Task: estimate the rev-vdW-DF2 result for MoO2Cl adsorbed on Si-terminated Mo3Si(110) precovered with 8.9 O per nm² (1.35 nm² cell) (remark: the surface itself rearranges; the layer rearranges into a higher form than its reference, and a lower one may exist; the layer has a lower arrangement that the search missed).
Answer: nearest surface Si distance from adsorbate Mo 2.42 Å, d_min(Mo_ads-Mo_surf) 2.82 Å, nearest surface Si distance from adsorbate O 1.70 Å, nearest surface Mo distance from adsorbate O 2.20 Å, Mo–Cl bond length in the adsorbate 2.33 Å and length of the longest Mo-O bond within the adsorbed species 1.98 Å